{"compound": "Al₃AsSb₂", "space_group": "P3m1, trigonal", "method": "TPSS", "hole effective mass m_h* harmonically averaged over directions [m_0]": 0.205}
{"compound": "TlIn₄Br₃I₂", "space_group": "C2/m, monoclinic", "method": "r2SCAN", "hole effective mass m_h* harmonically averaged over directions [m_0]": 0.371, "maximum zone-centre vibrational frequency of the computational cell [cm-1]": 96.99, "excess enthalpy over a mechanical mixture of C2/m Tl₅Br₃I₂ and C2/m In₅Br₃I₂ [meV atom⁻¹]": -0.623}
{"compound": "MgIn2PbCl6", "space_group": "R3", "method": "WC", "hole effective mass m_h* harmonically averaged over directions [m_0]": 4.273}
{"compound": "K2CdGeS4", "space_group": "I-4", "method": "rev-vdW-DF2", "hole effective mass m_h* harmonically averaged over directions [m_0]": 0.854}
{"compound": "MgCd₃S₃Se", "space_group": "Pm, monoclinic", "method": "LDA", "hole effective mass m_h* harmonically averaged over directions [m_0]": 0.354}
{"compound": "BaGaNbO₅", "space_group": "C2/c, monoclinic", "method": "vdW-DF-cx", "hole effective mass m_h* harmonically averaged over directions [m_0]": 2.730}
{"compound": "Ga3AlSbAs3", "space_group": "Pmm2", "method": "MVS", "remark": "doubtful", "hole effective mass m_h* harmonically averaged over directions [m_0]": 0.241}
{"compound": "FeSeS", "space_group": "Pmn2₁, orthorhombic", "method": "LDA", "hole effective mass m_h* harmonically averaged over directions [m_0]": 0.730}
{"compound": "Li2CdGeSe4", "space_group": "I-42m", "method": "PBEsol", "hole effective mass m_h* harmonically averaged over directions [m_0]": 0.592}
{"compound": "CsPdI3", "space_group": "C2/m", "method": "LDA", "hole effective mass m_h* harmonically averaged over directions [m_0]": 1.290}
{"compound": "Li2SrSnTe3Se", "space_group": "Cm", "method": "PBEsol", "hole effective mass m_h* harmonically averaged over directions [m_0]": 0.482, "Voigt–Reuss–Hill shear modulus [GPa]": 12.33, "E_VRH [GPa]": 32.03, "maximum zone-centre vibrational frequency of the computational cell [cm-1]": 325.8, "excess enthalpy over a mechanical mixture of I-42m Li₂SrSnSe₄ and I-42m Li₂SrSnTe₄ [meV atom⁻¹]": 7.574, "ν (Hill average)": 0.299}
{"compound": "RaMgAsH", "space_group": "P3m1, trigonal", "method": "PBEsol", "hole effective mass m_h* harmonically averaged over directions [m_0]": 0.626, "Voigt–Reuss–Hill shear modulus [GPa]": 26.35, "E_VRH [GPa]": 64.88, "C11 [GPa]": 93.76, "C12 [GPa]": 36.03}